gaseous ZnF(NH2), name: amidofluorozinc; binary-encounter-Bethe (BEB) theory on G0W0 levels//ωB97X-D3(BJ) (remark: not checked against measurements); electron energy at the peak of the ionization cross section: 106 eV
gaseous SiHF3, name: trifluorosilane; binary-encounter-Bethe (BEB) theory on G0W0 levels//ωB97X-D3(BJ) (remark: not checked against measurements); electron energy at the peak of the ionization cross section: 110 eV
gaseous GeI2, name: diiodogermylene; binary-encounter-Bethe (BEB) theory on G0W0 levels//ωB97X-D3(BJ) (remark: not checked against measurements); electron energy at the peak of the ionization cross section: 50 eV
gaseous NHiPr, name: isopropylaminyl radical; binary-encounter-Bethe (BEB) theory on G0W0 levels//ωB97X-D3(BJ) (remark: not checked against measurements); electron energy at the peak of the ionization cross section: 76 eV